Relaxed structures from a DFT study of interstitial H at the (110) twin boundary in monoclinic HfO2

They can include metastable forms and reference structures, such as a clean host or a free molecule. Learned potentials proposed many of the starting structures, and made any amorphous part.

A periodic cell (HHf108O216, charge +1), relaxed in r2SCAN:
325
Lattice="9.7484 7.2311 0 -6.1364 7.2311 0 0 0 32.7046" pbc="T T T"
O -2.271 8.083 0.009
O 3.023 8.088 0.01
O 8.314 8.087 0.008
Hf -3.908 6.669 0.065
Hf 1.388 6.669 0.066
Hf 6.678 6.671 0.064
O 1.176 1.12 0.348
O 0.338 8.352 0.358
O 5.631 8.355 0.359
O -0.105 6.228 1.717
O 5.189 6.231 1.718
O -2.77 6.292 1.735
O 2.528 6.295 1.732
O 7.821 6.292 1.73
O 4.345 13.458 1.716
Hf -0.421 0.757 1.807
Hf -1.26 7.994 1.813
Hf 4.031 7.996 1.817
O 2.337 3.206 1.855
O 1.482 10.441 1.879
O 6.777 10.445 1.881
Hf -1.382 4.568 2.037
Hf 3.925 4.565 2.028
Hf 3.076 11.792 2.038
O -0.29 2.84 2.079
O -1.136 10.065 2.1
O 4.159 10.067 2.101
O 1.19 1.02 3.221
O 0.344 8.249 3.239
O 5.638 8.251 3.236
Hf -3.977 6.496 3.445
Hf 1.322 6.497 3.442
Hf 6.614 6.497 3.438
Hf 1.286 3.036 3.554
Hf 0.449 10.259 3.608
Hf 5.741 10.261 3.609
O -2.262 7.776 3.659
O 3.02 7.791 3.66
O 8.318 7.792 3.65
O -2.557 4.75 3.849
O 2.741 4.746 3.829
O 0.074 4.763 3.809
O 5.373 4.765 3.809
O 1.897 11.979 3.841
O 4.528 11.998 3.812
O 2.575 2.602 5.208
O -0.074 2.562 5.273
O -0.932 9.798 5.31
O 1.715 9.845 5.27
O 4.363 9.797 5.305
O 7.019 9.848 5.267
O 6.701 6.868 5.449
Hf -1.301 4.325 5.511
Hf 4.006 4.342 5.503
O -3.892 6.88 5.457
O 1.409 6.85 5.456
Hf 3.15 11.559 5.508
Hf -2.175 8.108 5.661
Hf 3.099 8.125 5.673
Hf 8.388 8.115 5.662
O -1.239 6.33 5.95
O 4.047 6.344 5.953
O 3.197 13.569 5.955
O 0.418 4.548 6.801
O 5.713 4.588 6.763
O 4.87 11.814 6.762
Hf 1.376 2.72 6.88
Hf 0.503 10.03 7.035
Hf 5.801 10.026 7.033
Hf -4.853 6.576 7.224
Hf 0.455 6.596 7.22
Hf 5.753 6.596 7.221
O -2.229 4.031 7.311
O 3.06 3.996 7.297
O 2.224 11.258 7.311
O 0.081 1.135 7.406
O -0.766 8.344 7.433
O 4.531 8.356 7.433
O -3.423 8.334 7.47
O 1.876 8.305 7.478
O 7.182 8.316 7.471
H 0.657 4.081 8.642
O -0.918 6.084 8.927
O 1.723 6.126 8.874
O 4.375 6.114 8.918
O -3.573 6.164 8.873
O 7.018 6.163 8.878
O 3.524 13.357 8.931
O 1.217 3.349 8.97
O 0.504 10.448 9.047
O 5.812 10.442 9.047
Hf -2.146 7.868 9.122
Hf 3.154 7.892 9.123
Hf 8.451 7.894 9.115
Hf -2.227 4.439 9.327
Hf 3.151 4.483 9.305
Hf 2.247 11.679 9.318
O -1.282 2.661 9.616
O -2.193 9.874 9.607
O 3.167 9.882 9.601
O 0.454 0.94 10.353
O -0.445 8.126 10.384
O 4.859 8.125 10.397
Hf -4.792 6.347 10.678
Hf 0.5 6.349 10.686
Hf 5.814 6.349 10.677
Hf -0.403 10.13 10.847
Hf 4.894 10.134 10.848
O -3.077 7.574 10.908
O 2.201 7.581 10.894
O 7.523 7.595 10.901
Hf 0.4 2.883 10.957
O 4.542 4.674 11.037
O 3.692 11.903 11.048
O -3.421 4.626 11.094
O 1.889 4.563 11.056
O -0.763 4.672 11.071
O 1.043 11.847 11.088
O -0.93 2.467 12.541
O 1.695 2.477 12.548
O -1.777 9.701 12.538
O 0.855 9.71 12.502
O 3.523 9.696 12.541
O 6.158 9.719 12.515
Hf 3.154 4.202 12.746
O -4.73 6.696 12.687
O 0.581 6.666 12.693
O 5.88 6.677 12.692
Hf 2.315 11.433 12.739
Hf -2.154 4.213 12.753
Hf -3.012 7.964 12.912
Hf 2.287 7.965 12.904
Hf 7.573 7.954 12.914
O -2.046 6.21 13.136
O 3.261 6.209 13.111
O 2.414 13.439 13.127
O 4.748 4.397 14.245
O -0.552 4.392 14.255
Hf -0.311 9.9 14.317
Hf 4.98 9.9 14.321
O 3.907 11.629 14.25
Hf 0.532 2.671 14.366
O -3.172 4.02 14.483
O 2.132 4.021 14.484
Hf -0.425 6.468 14.542
Hf 4.869 6.469 14.538
O 1.29 11.24 14.473
Hf 4.027 13.699 14.54
O -0.743 1.003 14.63
O -4.214 8.162 14.63
O -1.579 8.233 14.632
O 1.081 8.166 14.613
O 3.712 8.231 14.628
O 6.37 8.167 14.621
O -2.019 6.107 16
O 3.275 6.112 15.995
O 2.43 13.342 15.995
O -4.708 6.372 16.346
O 0.588 6.375 16.342
O 5.881 6.375 16.341
Hf -3.068 7.79 16.291
Hf 2.222 7.794 16.283
Hf 7.515 7.793 16.286
O 1.004 2.772 16.378
Hf -2.659 4.181 16.448
O 0.154 10.005 16.36
O 5.45 10.002 16.365
Hf 1.795 11.412 16.441
Hf 2.645 4.187 16.452
O -1.605 2.498 16.695
O -2.451 9.728 16.701
O 2.843 9.728 16.698
O -3.802 4.553 18.101
O -1.165 4.613 18.072
O 1.495 4.556 18.102
O 4.132 4.614 18.067
O 0.652 11.784 18.096
O 3.288 11.844 18.067
Hf -0.011 2.848 18.196
O -3.615 7.648 18.239
O 1.681 7.647 18.235
O 6.976 7.649 18.237
Hf -0.85 10.078 18.182
Hf 4.444 10.079 18.185
O -0.157 0.77 18.418
Hf -5.195 6.281 18.405
Hf 0.102 6.282 18.405
Hf 5.397 6.282 18.404
O -1 8 18.412
O 4.297 8.001 18.415
O -1.612 2.594 19.588
O -2.451 9.826 19.585
O 2.843 9.824 19.584
Hf -2.594 4.346 19.814
Hf 2.703 4.346 19.815
Hf 1.86 11.575 19.811
O 1.007 3.044 20.012
Hf -2.563 7.815 19.972
Hf 2.732 7.814 19.97
Hf 8.027 7.812 19.973
O 0.165 10.273 20.007
O 5.459 10.274 20.009
O -4.01 6.098 20.194
O -1.345 6.085 20.152
O 1.285 6.1 20.194
O 3.95 6.083 20.151
O 6.58 6.098 20.192
O 3.108 13.314 20.152
O -0.336 1.045 21.649
O -3.825 8.23 21.619
O 1.47 8.229 21.618
O 6.764 8.229 21.619
O -1.177 8.277 21.649
O 4.118 8.276 21.648
O -2.682 3.985 21.81
O 2.613 3.985 21.81
O 1.772 11.216 21.808
Hf -5.265 6.511 21.873
Hf 0.03 6.512 21.873
Hf 5.324 6.511 21.873
Hf 0.923 2.718 22.04
Hf 5.377 9.95 22.037
Hf 0.083 9.95 22.036
O -0.026 4.5 22.292
O 5.269 4.499 22.291
O 4.428 11.731 22.293
O -1.686 6.264 23.114
O 3.609 6.264 23.114
O 2.767 13.495 23.114
Hf -2.615 8.052 23.388
Hf 2.679 8.052 23.387
Hf 7.974 8.052 23.388
Hf -1.719 4.258 23.583
Hf 3.577 4.258 23.583
Hf 2.735 11.488 23.582
O -4.335 6.815 23.658
O 0.96 6.815 23.658
O 6.255 6.815 23.658
O -0.503 2.491 23.781
O 2.145 2.536 23.825
O -1.344 9.723 23.781
O 3.951 9.722 23.781
O 1.304 9.768 23.824
O 6.599 9.767 23.824
O -2.987 4.694 25.232
O 2.308 4.695 25.232
O 1.467 11.926 25.232
O -0.339 4.739 25.274
O 4.956 4.74 25.274
O 4.114 11.97 25.274
O -2.644 7.647 25.398
O 2.652 7.647 25.398
O 7.946 7.647 25.398
Hf 0.876 2.973 25.476
Hf 0.036 10.205 25.476
Hf 5.33 10.204 25.476
Hf -4.363 6.41 25.67
Hf 0.932 6.41 25.67
Hf 6.227 6.41 25.671
O 0.844 0.967 25.941
O 0.003 8.198 25.941
O 5.298 8.198 25.941
O -0.815 2.731 26.765
O -1.657 9.963 26.763
O 3.637 9.962 26.763
Hf -1.766 4.512 27.023
Hf 3.53 4.513 27.021
Hf 2.688 11.743 27.023
O 1.841 3.246 27.246
Hf -1.713 7.95 27.185
Hf 3.582 7.951 27.185
Hf 8.877 7.95 27.185
O 0.998 10.477 27.248
O 6.293 10.477 27.248
O -3.153 6.232 27.437
O -0.506 6.185 27.406
O 2.142 6.233 27.437
O 4.789 6.185 27.407
O 7.437 6.233 27.438
O 3.947 13.416 27.406
O 0.504 1.146 28.903
O -2.967 8.363 28.862
O -0.338 8.378 28.904
O 2.328 8.364 28.863
O 4.957 8.378 28.904
O 7.622 8.364 28.864
O -1.85 4.19 29.049
O 3.445 4.191 29.047
O 2.605 11.42 29.049
Hf -4.416 6.647 29.087
Hf 0.88 6.648 29.087
Hf 6.175 6.648 29.087
Hf 1.75 2.886 29.242
Hf 0.91 10.117 29.246
Hf 6.204 10.118 29.247
O 0.767 4.636 29.468
O 6.063 4.637 29.469
O 5.22 11.867 29.469
O -0.684 6.461 30.641
O 4.614 6.463 30.645
O 3.769 13.692 30.643
Hf -1.784 8.18 30.652
Hf 3.51 8.181 30.654
Hf 8.805 8.18 30.652
O -3.363 6.813 30.818
O 1.932 6.815 30.819
O 7.227 6.813 30.819
Hf -0.833 4.384 30.875
Hf 4.464 4.383 30.873
Hf 3.622 11.613 30.875
O 0.323 2.618 30.984
O 2.962 2.676 30.953
O -0.517 9.848 30.988
O 4.778 9.848 30.988
O 2.119 9.908 30.958
O 7.414 9.909 30.959
O 0.771 4.735 32.349
O 6.066 4.733 32.357
O 5.226 11.965 32.353
Hf 1.815 3.048 32.599
Hf 0.978 10.279 32.615
Hf 6.271 10.28 32.615
O -1.836 4.456 32.697
O 3.457 4.462 32.688
O 2.62 11.681 32.697

A periodic cell (HHf108O216, charge +1), relaxed in r2SCAN:
325
Lattice="9.7484 7.2311 0 -6.1364 7.2311 0 0 0 32.7046" pbc="T T T"
O 0.554 4.55 1.268
O 5.848 4.55 1.268
O 5.008 11.78 1.268
Hf 1.604 2.867 1.536
Hf 0.761 10.098 1.536
Hf 6.058 10.096 1.537
O -2.052 4.278 1.605
O 3.24 4.284 1.606
O -2.468 7.893 1.622
O 2.83 7.889 1.625
O 8.123 7.892 1.625
O 2.397 11.516 1.604
Hf -4.109 6.481 1.686
Hf 1.191 6.478 1.693
Hf 6.484 6.479 1.694
O 0.982 0.934 1.97
O 0.143 8.163 1.969
O 5.437 8.163 1.972
O -0.302 6.046 3.336
O 4.993 6.047 3.337
O -2.961 6.107 3.347
O 4.15 13.279 3.331
O 2.333 6.109 3.358
O 7.627 6.11 3.358
Hf -1.456 7.812 3.428
Hf 3.836 7.81 3.434
Hf 9.13 7.813 3.433
O 2.145 3.014 3.496
O 1.304 10.243 3.494
O 6.598 10.243 3.496
Hf 2.885 11.608 3.649
O -0.472 2.658 3.691
Hf -1.567 4.377 3.65
Hf 3.726 4.378 3.653
O -1.312 9.89 3.687
O 3.98 9.888 3.69
O 0.985 0.834 4.851
O 0.144 8.066 4.854
O 5.436 8.065 4.856
Hf -4.167 6.314 5.045
Hf 1.126 6.317 5.065
Hf 6.42 6.317 5.065
Hf 1.101 2.845 5.222
Hf 0.258 10.077 5.219
Hf 5.553 10.076 5.221
O -2.469 7.619 5.262
O 2.823 7.616 5.273
O 8.113 7.624 5.271
O -0.114 4.577 5.424
O 5.18 4.577 5.424
O 4.34 11.808 5.416
O -2.743 4.563 5.451
O 2.551 4.564 5.455
O 1.708 11.793 5.451
O -0.281 2.384 6.918
O 2.368 2.435 6.881
O -1.122 9.617 6.918
O 4.17 9.614 6.918
O 1.524 9.664 6.88
O 6.817 9.666 6.884
O -4.066 6.683 7.047
Hf -1.485 4.151 7.12
Hf 3.807 4.152 7.124
O 1.219 6.678 7.072
O 6.514 6.68 7.073
Hf 2.966 11.376 7.114
Hf -2.377 7.944 7.279
Hf 2.911 7.94 7.288
Hf 8.2 7.947 7.286
O 3.023 13.396 7.539
O -1.437 6.16 7.567
O 3.861 6.162 7.565
O 0.23 4.397 8.385
O 5.524 4.398 8.383
O 4.689 11.631 8.365
Hf 1.16 2.61 8.641
Hf 0.318 9.842 8.636
Hf 5.61 9.842 8.644
Hf -5.03 6.412 8.783
Hf 0.266 6.402 8.84
Hf 5.557 6.405 8.84
O -2.402 3.831 8.925
O 2.878 3.848 8.924
O 2.041 11.08 8.915
O -0.11 0.937 9.047
O -0.947 8.171 9.048
O -3.597 8.128 9.079
O 1.696 8.126 9.091
O 6.99 8.127 9.096
O 4.344 8.173 9.053
O -3.738 5.954 10.433
O 4.184 5.922 10.545
O 1.536 5.966 10.501
O 6.84 5.97 10.496
O 3.36 13.146 10.507
O -1.109 5.921 10.553
O 1.191 3.006 10.667
Hf -2.314 7.701 10.726
Hf 2.962 7.685 10.734
Hf 8.26 7.681 10.734
O 0.349 10.254 10.658
O 5.64 10.268 10.667
Hf -2.362 4.235 10.919
Hf 2.908 4.253 10.928
Hf 2.061 11.474 10.917
O -1.447 2.449 11.214
O -2.296 9.697 11.213
O 2.989 9.692 11.217
O -0.625 7.943 12.018
O 4.665 7.937 12.018
O 0.216 0.664 12.051
Hf -4.944 6.082 12.112
Hf 0.314 6.157 12.289
Hf 5.61 6.156 12.284
Hf 0.269 2.71 12.448
Hf 4.709 9.934 12.449
Hf -0.57 9.953 12.445
O -3.283 7.377 12.502
O 2.011 7.407 12.522
O 7.303 7.414 12.519
O 3.517 11.727 12.649
O 1.696 4.423 12.712
O -3.599 4.458 12.702
O -0.941 4.466 12.677
O 4.353 4.482 12.673
O 0.865 11.669 12.703
H -5.665 7.332 13.957
O 1.522 2.262 14.124
O 0.681 9.541 14.127
O 5.974 9.54 14.119
O -1.103 2.252 14.169
O -5.051 6.625 14.228
O -1.946 9.517 14.155
O 3.34 9.528 14.169
O 0.352 6.514 14.31
O 5.663 6.504 14.309
Hf 2.132 11.267 14.347
Hf -2.32 4.008 14.352
Hf 2.974 4.036 14.351
Hf -3.149 7.838 14.503
Hf 2.079 7.795 14.521
Hf 7.352 7.783 14.525
O -2.318 6.022 14.762
O 3.043 6.029 14.752
O 2.212 13.274 14.762
O -0.718 4.224 15.831
O 4.578 4.226 15.845
O 3.761 11.488 15.834
Hf 0.335 2.488 15.937
Hf -0.489 9.729 15.929
Hf 4.79 9.721 15.927
O 1.96 3.79 16.092
O 1.136 11.048 16.101
O 6.421 11.026 16.1
Hf -0.634 6.29 16.154
Hf 4.664 6.291 16.155
O -4.414 7.92 16.214
O 0.878 7.989 16.243
O 6.161 7.995 16.246
O -1.777 8.065 16.243
O 3.51 8.058 16.255
O 8.801 8.059 16.285
Hf 3.772 13.503 16.277
O -2.229 5.927 17.613
O 3.068 5.912 17.606
O 2.22 13.159 17.639
O 0.38 6.182 17.949
Hf -3.28 7.607 17.906
Hf 2.022 7.597 17.903
Hf 7.293 7.626 17.919
O 0.78 2.576 17.975
O -4.911 6.167 17.997
O 5.675 6.193 17.962
O -0.071 9.843 17.978
O 5.217 9.843 17.98
Hf -2.882 4.006 18.077
Hf 2.424 3.993 18.069
Hf 1.57 11.214 18.085
O -1.841 2.319 18.336
O -2.671 9.536 18.324
O 2.616 9.539 18.332
O -1.382 4.427 19.687
O 1.271 4.361 19.715
O 3.909 4.426 19.685
O 0.426 11.6 19.731
O 5.726 11.599 19.737
O 3.067 11.66 19.693
Hf -0.226 2.66 19.807
Hf -1.071 9.893 19.81
Hf 4.225 9.893 19.811
O -3.832 7.462 19.861
O 1.464 7.457 19.851
O 6.748 7.474 19.865
O -0.379 0.579 20.027
Hf -0.117 6.096 20.021
Hf 5.177 6.096 20.029
O -1.217 7.814 20.023
O 4.073 7.813 20.022
Hf 4.34 13.323 20.062
O -1.82 2.408 21.212
O -2.666 9.64 21.207
O 2.626 9.638 21.209
Hf -2.807 4.155 21.443
Hf 2.48 4.157 21.435
Hf 1.64 11.387 21.443
O 0.792 2.85 21.627
Hf -2.779 7.629 21.597
Hf 2.512 7.626 21.592
Hf 7.809 7.629 21.599
O -0.05 10.08 21.631
O 5.245 10.079 21.632
O -4.225 5.913 21.827
O -1.562 5.899 21.767
O 1.065 5.911 21.808
O 3.732 5.898 21.766
O 6.362 5.914 21.815
O 2.892 13.13 21.776
O -4.041 8.044 23.241
O 1.252 8.04 23.237
O 6.548 8.043 23.241
O -0.552 0.857 23.27
O -1.393 8.088 23.268
O 3.9 8.087 23.267
O -2.902 3.798 23.434
O 2.392 3.801 23.429
O 1.551 11.031 23.434
Hf -0.188 6.323 23.496
Hf 5.107 6.324 23.498
Hf 4.266 13.556 23.509
Hf 0.706 2.531 23.661
Hf -0.137 9.761 23.663
Hf 5.158 9.761 23.663
O -0.247 4.311 23.906
O 5.048 4.31 23.907
O 4.207 11.542 23.911
O -1.903 6.076 24.733
O 3.391 6.075 24.733
O 2.55 13.307 24.739
Hf -2.832 7.864 25.013
Hf 2.461 7.863 25.011
Hf 7.756 7.865 25.014
Hf -1.935 4.069 25.209
Hf 3.359 4.069 25.206
Hf 2.518 11.299 25.21
O -4.551 6.628 25.283
O 0.742 6.626 25.277
O 6.037 6.627 25.279
O -0.719 2.304 25.4
O 1.928 2.35 25.444
O -1.561 9.534 25.399
O 3.733 9.533 25.4
O 1.086 9.579 25.445
O 6.381 9.579 25.446
O -3.203 4.508 26.853
O 2.091 4.507 26.852
O -0.555 4.552 26.892
O 4.739 4.552 26.892
O 1.25 11.738 26.853
O 3.898 11.783 26.893
O -2.86 7.459 27.02
O 2.434 7.458 27.018
O 7.728 7.46 27.02
Hf 0.661 2.785 27.101
Hf -0.181 10.016 27.102
Hf 5.114 10.016 27.102
Hf -4.579 6.221 27.298
Hf 0.715 6.222 27.294
Hf 6.009 6.221 27.295
O 0.628 0.779 27.561
O -0.213 8.01 27.56
O 5.081 8.01 27.56
O -1.036 2.543 28.378
O -1.877 9.774 28.378
O 3.417 9.773 28.378
Hf -1.982 4.323 28.646
Hf 3.312 4.323 28.645
Hf 2.47 11.554 28.646
Hf -1.929 7.763 28.809
Hf 3.365 7.762 28.809
Hf 8.66 7.762 28.809
O 1.62 3.061 28.869
O 0.778 10.293 28.87
O 6.074 10.293 28.87
O -0.722 5.997 29.024
O 4.573 5.997 29.024
O 3.731 13.228 29.025
O -3.368 6.045 29.058
O 1.927 6.045 29.057
O 7.221 6.045 29.058
O 0.287 0.962 30.519
O -3.185 8.179 30.481
O -0.554 8.194 30.519
O 2.11 8.179 30.481
O 4.741 8.193 30.518
O 7.405 8.178 30.481
O -2.062 3.995 30.667
O 3.233 3.996 30.667
Hf -4.633 6.46 30.709
Hf 0.662 6.46 30.709
Hf 5.957 6.46 30.71
O 2.391 11.227 30.668
Hf 1.535 2.698 30.871
Hf 0.693 9.929 30.872
Hf 5.988 9.928 30.872
O 0.555 4.45 31.089
O 5.85 4.45 31.09
O 5.008 11.681 31.089
O -0.908 6.271 32.243
O 4.387 6.271 32.243
O 3.548 13.503 32.248
Hf -1.998 7.994 32.272
Hf 3.296 7.993 32.274
Hf 8.591 7.994 32.274
O -3.583 6.633 32.437
O 1.71 6.634 32.439
O 7.005 6.634 32.44
Hf -1.047 4.195 32.495
Hf 4.247 4.196 32.496
Hf 3.407 11.426 32.496
O 0.109 2.43 32.606
O 2.744 2.492 32.583
O -0.732 9.661 32.607
O 1.903 9.722 32.584
O 4.563 9.66 32.607
O 7.197 9.721 32.583

A periodic cell (HHf108O216, charge +1), relaxed in r2SCAN:
325
Lattice="9.7484 7.2311 0 -6.1364 7.2311 0 0 0 32.7046" pbc="T T T"
O 0.601 4.587 1.234
O 5.895 4.586 1.233
O 5.053 11.818 1.234
Hf 1.647 2.902 1.513
Hf 0.805 10.133 1.512
Hf 6.099 10.134 1.515
O -2.007 4.308 1.586
O 3.289 4.306 1.585
O -2.437 7.931 1.603
O 2.857 7.932 1.604
O 8.153 7.929 1.604
O 2.447 11.538 1.585
Hf -4.076 6.52 1.675
Hf 1.218 6.521 1.675
Hf 6.513 6.519 1.675
O 1.011 0.972 1.947
O 0.169 8.204 1.947
O 5.465 8.203 1.947
O -2.934 6.144 3.334
O -0.274 6.079 3.31
O 2.36 6.143 3.333
O 5.02 6.078 3.309
O 7.655 6.143 3.334
O 4.179 13.31 3.309
Hf -1.432 7.845 3.42
Hf 3.864 7.845 3.42
Hf 9.159 7.845 3.421
O 2.154 3.064 3.475
O 1.313 10.295 3.474
O 6.609 10.294 3.475
Hf -1.545 4.414 3.643
Hf 3.749 4.413 3.643
Hf 2.908 11.645 3.642
O -0.462 2.687 3.683
O -1.304 9.918 3.683
O 3.992 9.919 3.681
O 1.014 0.87 4.827
O 0.172 8.101 4.827
O 5.467 8.101 4.827
Hf -4.144 6.348 5.047
Hf 1.15 6.348 5.047
Hf 6.445 6.348 5.047
Hf 1.116 2.881 5.209
Hf 0.275 10.112 5.208
Hf 5.569 10.112 5.208
O -2.445 7.643 5.254
O 2.849 7.644 5.253
O 8.145 7.643 5.253
O -2.729 4.598 5.438
O -0.099 4.614 5.402
O 2.566 4.598 5.438
O 5.196 4.614 5.402
O 1.724 11.829 5.438
O 4.354 11.845 5.402
O -0.266 2.417 6.898
O 2.381 2.466 6.864
O -1.108 9.648 6.898
O 4.187 9.648 6.897
O 1.54 9.697 6.864
O 6.835 9.697 6.862
O 1.232 6.713 7.05
O 6.527 6.714 7.05
Hf -1.473 4.183 7.11
Hf 3.821 4.182 7.111
O -4.062 6.713 7.05
Hf 2.979 11.414 7.111
Hf -2.369 7.974 7.274
Hf 2.925 7.974 7.273
Hf 8.221 7.974 7.273
O -1.422 6.193 7.546
O 3.872 6.193 7.545
O 3.031 13.424 7.546
O 0.241 4.43 8.364
O 5.536 4.43 8.363
O 4.695 11.661 8.362
Hf 1.171 2.642 8.628
Hf 0.329 9.873 8.627
Hf 5.625 9.872 8.623
Hf -5.019 6.436 8.821
Hf 0.275 6.437 8.82
Hf 5.569 6.436 8.82
O -2.404 3.88 8.902
O 2.89 3.88 8.904
O 2.047 11.111 8.903
O -0.098 0.972 9.032
O -0.941 8.203 9.033
O 4.354 8.203 9.03
O -3.588 8.158 9.07
O 1.706 8.157 9.069
O 7.002 8.158 9.069
O -3.753 6.002 10.481
O -1.104 5.957 10.527
O 1.541 6.001 10.482
O 4.189 5.956 10.525
O 6.837 6 10.479
O 3.349 13.187 10.526
O 1.2 3.045 10.647
O 0.358 10.277 10.646
O 5.655 10.279 10.64
Hf -2.321 7.722 10.717
Hf 2.974 7.721 10.714
Hf 8.27 7.721 10.714
Hf -2.374 4.285 10.908
Hf 2.918 4.284 10.911
Hf 2.076 11.516 10.909
O -1.445 2.497 11.192
O -2.286 9.729 11.191
O 3.009 9.729 11.185
O 0.205 0.73 12.027
O -0.636 7.962 12.027
O 4.661 7.963 12.019
Hf -4.973 6.184 12.265
Hf 0.321 6.185 12.264
Hf 5.615 6.183 12.262
Hf 0.27 2.744 12.429
Hf -0.574 9.977 12.428
Hf 4.723 9.978 12.415
O -3.292 7.459 12.494
O 2.004 7.459 12.492
O 7.302 7.452 12.49
O -3.583 4.465 12.68
O -0.934 4.51 12.658
O 1.711 4.462 12.686
O 4.358 4.511 12.659
O 0.869 11.693 12.685
O 3.517 11.74 12.658
O 1.522 2.337 14.12
O 0.68 9.569 14.119
O 5.981 9.567 14.098
O -1.105 2.33 14.165
O -1.949 9.561 14.162
O 3.351 9.557 14.154
Hf -2.324 4.055 14.325
Hf 2.965 4.051 14.332
O -4.876 6.489 14.303
O 0.419 6.493 14.301
O 5.71 6.495 14.296
Hf 2.125 11.28 14.329
Hf -3.19 7.809 14.489
Hf 2.101 7.809 14.487
Hf 7.408 7.805 14.482
O -2.191 6.064 14.708
O 3.095 6.065 14.714
O 2.256 13.287 14.715
Hf 0.342 2.519 15.909
O 4.508 4.231 15.938
Hf 4.802 9.745 15.863
Hf -0.502 9.752 15.905
O 3.661 11.447 15.944
O -0.796 4.225 15.952
O 6.341 11.15 16.047
O 1.893 3.917 16.062
Hf -0.605 6.318 16.121
Hf 4.684 6.321 16.111
O 1.055 11.144 16.063
Hf 3.85 13.54 16.121
O -4.397 8.02 16.199
O 0.899 8.023 16.198
O 6.199 8.025 16.181
O -1.757 8.079 16.229
O 3.531 8.089 16.237
O 8.835 8.07 16.231
O -2.211 5.984 17.599
O 3.075 5.985 17.616
O 2.237 13.208 17.622
O -4.903 6.25 17.944
O 5.673 6.289 17.935
Hf -3.26 7.665 17.861
Hf 2.028 7.662 17.864
Hf 7.332 7.672 17.853
O 5.353 9.793 17.929
O 0.878 2.588 17.965
Hf -2.775 4.041 17.979
Hf 2.498 4.029 18.001
O 0.393 6.275 17.952
O 0.046 9.815 17.965
Hf 1.657 11.264 17.995
O -1.737 2.353 18.284
O -2.582 9.579 18.288
O 2.718 9.581 18.331
O -1.312 4.478 19.649
O 5.806 11.61 19.645
O 0.497 11.672 19.642
O 1.351 4.412 19.665
O 3.987 4.463 19.654
Hf 4.343 9.933 19.658
O 3.137 11.67 19.697
Hf -0.154 2.715 19.756
O -3.761 7.492 19.827
O 6.824 7.509 19.826
Hf -0.994 9.929 19.753
O 1.533 7.538 19.852
O -0.296 0.642 20.04
Hf -0.058 6.14 19.986
Hf 5.223 6.158 19.956
O -1.141 7.858 20.036
Hf 4.391 13.377 19.98
O 4.143 7.883 20.066
O -1.787 2.468 21.166
O -2.589 9.671 21.178
O 2.737 9.704 21.313
Hf -2.767 4.216 21.395
Hf 2.547 4.164 21.387
Hf 1.63 11.551 21.39
O 0.851 2.896 21.591
Hf 2.563 7.562 21.584
Hf -2.714 7.663 21.558
Hf 7.876 7.707 21.556
O 0.05 10.132 21.566
O 5.223 10.153 21.616
O -1.511 5.923 21.746
O 3.786 5.91 21.747
O 2.935 13.189 21.744
O -4.178 5.935 21.77
O 1.129 5.934 21.782
O 6.414 5.953 21.772
H 3.533 9.916 21.852
O -0.488 0.901 23.24
O -3.979 8.073 23.203
O -1.325 8.129 23.233
O 1.317 8.066 23.201
O 3.963 8.138 23.226
O 6.611 8.085 23.212
O -2.833 3.83 23.397
O 2.46 3.833 23.392
O 1.614 11.093 23.378
Hf -0.132 6.359 23.471
Hf 5.167 6.365 23.477
Hf 4.33 13.592 23.462
Hf 0.771 2.572 23.628
Hf -0.065 9.804 23.611
Hf 5.261 9.794 23.682
O -0.18 4.35 23.883
O 5.115 4.35 23.864
O 4.272 11.571 23.876
O -1.842 6.114 24.702
O 3.453 6.117 24.692
O 2.616 13.343 24.7
Hf -2.773 7.903 24.982
Hf 2.519 7.901 24.989
Hf 7.831 7.897 24.99
Hf -1.866 4.11 25.186
Hf 3.42 4.103 25.174
O -4.492 6.663 25.244
O 0.804 6.666 25.248
O 6.098 6.67 25.247
Hf 2.581 11.338 25.172
O -0.654 2.341 25.368
O 1.991 2.386 25.41
O -1.497 9.576 25.358
O 1.151 9.623 25.391
O 3.807 9.568 25.368
O 6.459 9.617 25.435
O -3.145 4.546 26.825
O 2.151 4.545 26.817
O 1.308 11.772 26.815
O -0.496 4.589 26.86
O 4.799 4.591 26.854
O 3.955 11.818 26.858
O -2.805 7.499 26.986
O 2.491 7.5 26.988
O 7.791 7.489 26.989
Hf 0.719 2.821 27.073
Hf -0.124 10.054 27.066
Hf 5.171 10.055 27.089
Hf -4.524 6.26 27.265
Hf 0.771 6.26 27.268
Hf 6.066 6.258 27.27
O 0.683 0.816 27.528
O -0.159 8.048 27.522
O 5.138 8.047 27.531
O -0.982 2.58 28.345
O -1.821 9.812 28.34
O 3.473 9.811 28.351
Hf -1.929 4.361 28.626
Hf 3.365 4.359 28.62
Hf 2.521 11.592 28.62
O 1.673 3.099 28.839
Hf -1.876 7.801 28.784
Hf 3.42 7.798 28.789
Hf 8.716 7.8 28.788
O 0.83 10.329 28.836
O 6.128 10.33 28.847
O -0.669 6.036 28.99
O 4.625 6.033 28.991
O -3.316 6.085 29.028
O 1.978 6.084 29.027
O 7.272 6.082 29.028
O 3.784 13.264 28.99
O 0.339 0.998 30.487
O -3.132 8.214 30.454
O -0.503 8.229 30.486
O 2.162 8.212 30.455
O 4.792 8.228 30.489
O 7.457 8.213 30.456
O -2.014 4.034 30.642
O 3.281 4.032 30.637
O 2.438 11.264 30.637
Hf -4.584 6.496 30.686
Hf 0.71 6.497 30.687
Hf 6.006 6.496 30.688
Hf 1.582 2.735 30.846
Hf 0.74 9.966 30.844
Hf 6.035 9.965 30.852
O 0.601 4.486 31.058
O 5.896 4.486 31.059
O 5.055 11.717 31.06
O -0.867 6.306 32.214
O 4.426 6.305 32.214
O 3.585 13.537 32.213
Hf -1.957 8.029 32.257
Hf 3.337 8.029 32.259
Hf 8.633 8.028 32.259
O -3.548 6.676 32.417
O 1.747 6.675 32.418
O 7.042 6.675 32.419
Hf -1.001 4.23 32.478
Hf 4.293 4.229 32.476
Hf 3.451 11.461 32.476
O 0.154 2.465 32.576
O 2.789 2.529 32.554
O -0.687 9.696 32.575
O 4.607 9.696 32.577
O 1.947 9.76 32.553
O 7.243 9.759 32.557
